DFT results

- Ca$_{2}$Al$_{2}$S$_{5}$ [P-3m1, #164]: HLE16 average electron effective mass 0.40 m_0
- SiO$_{2}$ [P2$_{1}$/c, #14]: optB86b-vdW average electron effective mass 0.58 m_0 [experimental value: SiO2 (amorphous): electron mass = 0.5 m_e (film, tunnelling effective mass, thermally grown thin oxide, Fowler-Nordheim tunnelling)]
- Ga$_{3}$Al$_{2}$P$_{4}$As [R3m, #160]: r²SCAN average electron effective mass 0.36 m_0
- Ca$_{2}$CdTe$_{3}$ [Immm, #71]: LDA average electron effective mass 0.62 m_0